With r2SCAN, we obtain for an O atom (bonded to 4 In at 2.07 to 2.38 Å) in amorphous ternary oxide containing indium and gallium in a mole ratio of 3 to 1 (undefected host, quenched structure no. 7) (remark: such values missed their lab check; a learned potential made the glass) a ¹⁷O quadrupolar coupling constant C_Q of -3.89 MHz and an electric field gradient asymmetry parameter of 0.59. With binary-encounter-Bethe (BEB) theory on G0W0 levels//ωB97X-D3(BJ), we obtain for gaseous Ru(cod)(CO) (name: carbonyl(1,5-cyclooctadiene)ruthenium) (remark: not checked against measurements) a Maxwellian EII rate coefficient at kT_e = 2 eV of 2.2e-15 m³/s, a Maxwellian EII rate coefficient at kT_e = 3 eV of 1.2e-14 m³/s, a Maxwellian EII rate coefficient at kT_e = 5 eV of 5.9e-14 m³/s and a Maxwellian EII rate coefficient at kT_e = 10 eV of 2.6e-13 m³/s. With r2SCAN on HSE06 geometries, we obtain for Zr_Hf in polar orthorhombic hafnium oxide (Pca21, #29) (charge -1, spin 1/2, about C1 symmetry, nucleus: O with 2 Hf at 2.02 to 2.07 Å and 1 Zr at 2.16 Å, 2.16 Å from the atom with the most spin) (remark: the electron may be partly the host's own) a ¹⁷O NQCC of 1.31 MHz and a spin-up minus spin-down electron count in the atom's Voronoi cell of 0.035 electrons. Calculations on an H atom (neighbours In at 1.80 Å (which has 4 O); nearest O at 2.35 and 2.60 Å) at interstitial H (charge -1; as H on metal; nearest metals In at 1.8 Å, Ga at 2.2 Å, Ga at 2.5 Å, Ga at 2.7 Å and In at 2.8 Å) in amorphous 1:4:1 indium-gallium-zinc oxide with HSE06 on r2SCAN geometries (remark: such values missed their lab check, which had only other elements; a learned potential made the glass; usually not the lowest form at this charge; includes a lasting rearrangement of the glass) yield an electric quadrupole coupling constant C_Q of the ²H nucleus of 0.057 MHz and an electric field gradient asymmetry parameter of 0.17. With HSE06, we obtain for an Al_In-Mo_In pair in c-indium oxide (charge +2, spin 1/2, on the In site with 6 O at a mean 2.18 Å and the In site with 6 O at a mean 2.19 Å, about C1 symmetry, nucleus: In with 6 O at 2.12 to 2.38 Å, 3.35 Å from the atom with the most spin) (remark: rough, as it's sensitive to the k-mesh; the isotropic part lacks core polarization) a smallest-magnitude principal component of the indium-115 hyperfine interaction of 35.8 MHz, an intermediate-magnitude principal value of the ¹¹⁵In hyperfine tensor of 35.8 MHz and an A(¹¹⁵In) principal value (largest in magnitude) of 37.3 MHz. With HSE06, we obtain for Si_Te in Bi3SbTe6 (R-3m, #166) (ordered alloy, Wyckoff position 6c coordinated by 3 Bi atoms at 3.07 Å on average) (remark: a charge may not be stable; this method missed its lab check) a most positive stable charge of 4 e. Calculations on MoSi2 (P6222) (C40 structure, in tension along [2-1-10], other stresses relaxed) with r2SCAN (remark: treated as a metal, though r2SCAN gives it a small gap) yield a min. phonon freq. (15% tensile strain, small-supercell q-points, excl. Γ acoustic modes, imaginary if < 0) of 0.35 THz. Calculations on an ordered monolayer of the sulfonic acid C8H18O3S (R-SO3H → RSO3* + H*, R = octyl, H* on a surface anion) on bare MgO(100) with rev-vdW-DF2 (remark: not checked against measurements; a small difference, which magnifies errors) yield a reaction energy per additional molecule as coverage goes from 3.25 to 3.79 nm⁻² (negative if favourable) of -0.3 eV and a reaction energy per additional molecule as coverage goes from 3.79 to 4.55 nm⁻² (negative if favourable) of -3.7 eV. With r2SCAN+rVV10, we obtain for the band of the symmetric C-H stretch of CH3 bonded to Ir (one mode per cell) at the reacting site before the step Me* + H* → CH4 (earlier: CH4 dissociates at a bond to H) on Ir(111) (clean) (in-plane cell area of 1.0 nm²) (remark: not checked against measurements) an integrated IR absorption intensity per cell, polarised along the surface normal of 4.4 km/mol. With LAK on r2SCAN geometries, we obtain for an O atom (of a hydroxyl; neighbours Ga at 1.86 Å (which has 4 O), In at 2.26 Å (5 O); H at 0.986 Å; 0.99 Å from the defect) at interstitial H (charge -1; as a hydroxyl; nearest metals Ga at 2.4 Å, In at 2.7 Å, Ga at 2.8 Å, Ga at 3.1 Å and Ga at 3.2 Å) in amorphous ternary oxide containing indium and gallium in a mole ratio of 1 to 2 (remark: such values missed their lab check; a learned potential made the glass; metals trap two of the electrons, and in HSE06 such forms are almost never as stable as charge +1; includes a lasting rearrangement of the glass) a ¹⁷O quadrupolar coupling constant C_Q of 6.27 MHz and an electric field gradient asymmetry parameter of 0.75. With r2SCAN on HSE06 geometries, we obtain for a Pt_Si-Li_i pair in silicon-I (charge -1, spin 1, about Cs symmetry, nucleus: Si with 4 Si at 2.35 to 2.37 Å, 3.72 Å from the atom with the most spin, mean of 2 alike) (remark: the ground state is unsure; sensitive to the k-mesh) a spin-up minus spin-down electron count in the atom's Voronoi cell of 0.039 electrons. Calculations on Ga on Si's site next to Mg on Si's site in 4H-SiC (P63mc) (4H polytype, charge -1, spin 1, on the hexagonal site of Si and the quasi-cubic site of Si, about C1 symmetry, nucleus: Ga with 4 C at 1.98 to 1.99 Å, part of the defect, 1.98 Å from the atom with the most spin) with r2SCAN on HSE06 geometries (remark: the ground state is unsure) yield a nuclear quadrupole coupling constant (NQCC) of gallium-69 of 7.28 MHz and a spin-up minus spin-down electron count in the atom's Voronoi cell of 0.003 electrons. With LDA, we obtain for polar orthorhombic (Pca21) HfO2 with Mg on 3.12% of the cation sites and Ta on 6.25% of the cation sites (stress-free, one quasi-random Hf29Ta2MgO64 cell, uniform polarization reversal with the polar and spacer layers swapping roles) (remark: not checked against measurements) a polarisation switching barrier of 121.4 meV per formula unit, an energy of the switched state relative to the initial state, with the dopant sites unchanged of -1.0 meV per formula unit and a c-axis spontaneous polarization, half the polarization change on switching of 56.7 μC/cm2. With HSE06 on r2SCAN geometries, we obtain for a Zn atom (bonded to 4 O; 3.95 Å from the defect) at interstitial H (charge -1; as H on metal; nearest metals In at 1.7 Å, Ga at 1.8 Å, Ga at 2.5 Å, Zn at 3.1 Å and Ga at 3.4 Å) in amorphous 1:2:1 indium-gallium-zinc oxide (remark: such values missed their lab check; a learned potential made the glass; usually not the lowest form at this charge; includes a lasting rearrangement of the glass) a C_Q(⁶⁷Zn) of -23.6 MHz. Calculations on the reaction 3/2 [Cu(iPr-amd)]2(g) + 4 Al(CH3)3(g) → Cu3Al(s) + 3 Al(iPr-amd)(CH3)2(g) + 3 C2H4(g) + 3 H2(g) (iPr-amd: N,N'-diisopropylacetamidinate) with optB88-vdW//rev-vdW-DF2 (remark: this method missed its lab check, putting depositions too far uphill) yield a reaction energy from total electronic energies of -3.68 eV, a Gibbs reaction energy at 200 °C, all gases at 1 bar each of -5.69 eV, a Gibbs reaction energy at 300 °C, all gases at 1 bar each of -6.03 eV and a Gibbs reaction energy at 400 °C, all gases at 1 bar each of -6.36 eV. Calculations on an O atom (bonded to 1 In and 2 Ga; 3.38 Å from the defect) at an O vacancy with one H 2.1 Å away (charge -1; as H on metal; the missing O was bonded to 3 Ga; the metals nearest to the vacant site are Ga at 1.7 Å, In at 1.7 Å, Ga at 2.7 Å, Ga at 3.3 Å and Ga at 3.4 Å) in amorphous ternary oxide containing indium and gallium in a mole ratio of 1 to 1 with r2SCAN (remark: not checked against measurements; a learned potential made the glass; metals trap two of the electrons, and in HSE06 such forms are almost never as stable as charge +1; includes a lasting rearrangement of the glass; without the cell's charged background, about 0.2 eV higher per unit of positive charge; with the core hole its sign may differ) yield an initial-state contribution to the O 1s binding energy shift from the average over O atoms in the defect-free film of 0.25 eV and an initial-state chemical shift of the O 1s XPS binding energy from the same atom's defect-free value of -0.23 eV. With HSE06, we obtain for Ru_Al in α-alumina (charge +1, spin 1, about C1 symmetry, nucleus: Al with 6 O at 1.83 to 2.02 Å, 2.85 Å from the atom with the most spin) (remark: the isotropic part lacks core polarization) a ²⁷Al principal hyperfine constant A_ii (smallest in magnitude) of 6.13 MHz, a principal ²⁷Al hyperfine coupling of second-largest magnitude of 6.28 MHz and a ²⁷Al principal hyperfine constant A_ii (largest in magnitude) of 9.11 MHz. Calculations on a C vacancy (charge 0; 2.2 Å into the 4H-SiC from the interface; nearest its centre are O at 0.4 Å, Si at 1.9 Å and Si at 1.9 Å) in a stack of SiO2/4H-SiC(11-20) with PBEsol on HSE06 geometries (remark: atoms' shifts narrowly missed their lab check; one small model of the interface; atoms move off their sites) yield a defect-induced initial-state O 1s core-level shift for one atom 0.4 Å from the defect center of 2.06 eV, a defect-induced initial-state Si 2p binding-energy shift averaged over 2 atoms 1.9 Å from the defect center of 0.91 eV, a defect-induced initial-state Si 2p core-level shift for one atom 2.0 Å from the defect center of 0.77 eV, a defect-induced initial-state Si 2p core-level shift for one atom 2.6 Å from the defect center of -0.66 eV, an initial-state C 1s BE shift due to the defect for the atom with the lower of 2 distinct values 2.9 Å from its center of -3.26 eV and a defect-induced C 1s BE shift without final-state effects (mean of 2 atoms 2.9 Å from the defect center, higher signed value of the 2 site types there) of 0.39 eV. With ωB97M-V/SMD//B3LYP-D4, we obtain for the aqueous cleavage of the Si-O bond of Si(OH)3-OH by water (helped by H2SO4) (3 further explicit waters, etchant at 1 mol/L, its parts already together, associative path) (remark: this method missed its lab check) a Gibbs free energy of the reactant complex relative to the separated reactants at 25 °C of 16.5 kJ mol⁻¹, a G_rel of the 1st intermediate (adduct, T = 25 °C, referenced to separated reactants) of 51.2 kJ mol⁻¹, a ΔG of the second intermediate vs. separated reactants (adduct, 25 °C) of 56.5 kJ mol⁻¹, a free energy of the third transition state (Si-O bond breaking) with respect to the isolated reactants at 25 °C of 60.5 kJ mol⁻¹ and a G(product complex) − G(separated reactants) at 25 °C of 16.5 kJ mol⁻¹. Calculations on gaseous Al(nPr)Cl2 (name: dichloro(propyl)aluminium) with binary-encounter-Bethe (BEB) theory on G0W0 levels//ωB97X-D3(BJ) (remark: not checked against measurements) yield a Maxwellian EII rate coefficient at kT_e = 2 eV of 3e-16 m³/s, a Maxwellian EII rate coefficient at kT_e = 3 eV of 3.1e-15 m³/s, a Maxwellian EII rate coefficient at kT_e = 5 eV of 2.3e-14 m³/s and a Maxwellian EII rate coefficient at kT_e = 10 eV of 1.3e-13 m³/s. Calculations on Be at the coincidence-site interface joining Mo(001) to TiN(001) (0.79 nm² of interface per solute atom, surface cell ratio 8:9, relative rotation 45°, residual TiN strain -0.7% / -0.7%) with r2SCAN (remark: not checked against measurements; an idealized interface, with no sites tried inside the TiN) yield an E_seg at the most favorable segregation site, relative to a substitutional site in bulk Mo (negative if bound) of -2.11 eV. With ωB97M-V//r2SCAN+rVV10, we obtain for the reaction Hf(CO)* + CO(g) → Hf(CO)2* at the added Hf atom (originally bonded to 6 F) on HfF4(100) with one added HfF4 unit (1.52 nm² cell) (remark: not checked against measurements) a reaction energy of ligand uptake of -0.39 eV. Calculations on rs-ZnO with 4.17% Ce and 4.17% charge-compensating vacancies on the cation sites (fully relaxed, single Zn44Ce2O48 SQS) with r2SCAN+rVV10 yield a mean net Bader charge of Ce of 2.31 e, a mean net Bader charge of Zn of 1.33 e and a mean net Bader charge of O of -1.32 e. With G0W0@ωB97X-D3(BJ)//ωB97X-D3(BJ), we obtain for gaseous WO2(NEtMe)2 (name: bis(ethylmethylamido)dioxotungsten) (remark: not checked against measurements) a BE of occupied level 19 (levels counted from the highest, degeneracies grouped) of 22.1 eV, a BE of occupied level 20 (levels counted from the highest, degeneracies grouped) of 24.3 eV, a BE of occupied level 21 (levels counted from the highest, degeneracies grouped) of 26.9 eV, a BE of occupied level 22 (levels counted from the highest, degeneracies grouped) of 27.4 eV, a BE of occupied level 23 (levels counted from the highest, degeneracies grouped) of 27.8 eV and a BE of occupied level 24 (levels counted from the highest, degeneracies grouped) of 28.0 eV. With LAK on r2SCAN geometries, we obtain for β-Ga2O3 (C2/m) with Ce on 1.67% of the Ga sites (6.3×10²⁰ cm⁻³) (periodic array of neutral dopants, site beside 6 O, at the undoped r2SCAN lattice, no spin-orbit coupling) (remark: not checked against measurements; dopant states pin the Fermi level, so the carrier count is an estimate) a mean energy of the third-lowest majority-spin Ce f level in the conduction band (above the valence band edge) of 5.74 eV, a bottom of the third-lowest majority-spin Ce f level in the conduction band (above the valence band edge) of 5.64 eV, a top of the third-lowest majority-spin Ce f level in the conduction band (above the valence band edge) of 5.84 eV, a filling of the third-lowest majority-spin Ce f level in the conduction band of 0.0 % and a share on Ce of the third-lowest majority-spin Ce f level in the conduction band of 87 %. With G0W0@ωB97X-D3(BJ)//ωB97X-D3(BJ), we obtain for gaseous Ge(OMe)2 (name: dimethoxogermanium) (remark: not checked against measurements) a BE of occupied level 12 (levels counted from the highest, degeneracies grouped) of 22.2 eV and a BE of occupied level 13 (levels counted from the highest, degeneracies grouped) of 30.5 eV. With a collision-limit estimate on ωB97M(2)//PBE0-D3(BJ) with Lindemann falloff, we obtain for the gas-phase reaction Ru(Me-amd)2(CO)2 → Ru(Me-amd)(CO)2 + Me-amd (Me-amd: N,N'-dimethylacetamidinate) (remark: not checked against measurements) a log10 of the upper-bound rate coefficient in s⁻¹ (300 °C, 100 Pa N2 buffer gas) of -9.2. With HSE06 ΔSCF on r2SCAN+rVV10 geometries, we obtain for an Al atom (in CH3Al; bonded to C, and to 3 Ge of the surface) of the adsorbed product of the step AlMe2* → AlMe* + Me* (earlier: AlMe3 monomer dissociates at its bond to Me) on adsorbate-free Ge(100) with buckled Ge-Ge dimers in a p(2×2) arrangement (adsorbate coverage of 0.78 per nm²) (remark: not checked against measurements; the product may have lower forms) a core-level shift (CLS) of Al 2p3/2 relative to aluminum coordinated to 3 C in the free AlMe3 molecule of -1.47 eV. Calculations on V_O defect in the interface region of a-SiO2 on a-InGaZnO4, interface model 2 (1.2 angstroms inside the InGaZnO4 (amorphous) from interface 1) with HSE06 (remark: one site in one model; one charge is only metastable; the defect moves or rebonds away from this site; an unsure charge correction; a lower structure may be missing; this method missed its lab check) yield a trap energy E_T − E_V for the +2/+1 transition, with respect to the a-InGaZnO4 valence band of 5.69 eV and a trap energy E_T − E_V for the +2/0 transition, with respect to the a-InGaZnO4 valence band of 3.91 eV. Calculations on P migration by the interstitial mechanism in ZrSi2 (Cmcm) (at rest P takes a site of Si and pushes that atom out) with PBEsol on rescaled r2SCAN geometries (remark: not checked against measurements; a lower path may have been missed) yield a migration energy E_m within the (010) plane excluding ZPE of 1.07 eV and a diffusion barrier in the (010) plane with r2SCAN zero-point correction of 1.05 eV. With r2SCAN+rVV10//rev-vdW-DF2, we obtain for the reaction Ni(acac)2* → Ni(CH3C(O)CHC(CH2)O)(acac)* + H* on Ni/Si-terminated NiSi(111) precovered with 3.9 CH3 per nm² (1.54 nm² cell, acac: acetylacetonate) (remark: the same calculation in rev-vdW-DF2 missed its lab check on clean surfaces' barriers) an E_TS − E_IS, with the adsorbed reactant as initial state of 1.23 eV. Calculations on zinc blende Al0.75Sc0.25N with Mg on 4.17% of the cation sites and Hf on 4.17% of the cation sites (stress-free, one quasi-random Al32Sc12Hf2Mg2N48 cell) with r2SCAN+rVV10 yield a mean net Bader charge of Al of 2.48 e, a mean net Bader charge of Sc of 1.86 e, a mean net Bader charge of Mg of 1.69 e, a mean net Bader charge of Hf of 2.30 e and a mean net Bader charge of N of -2.29 e.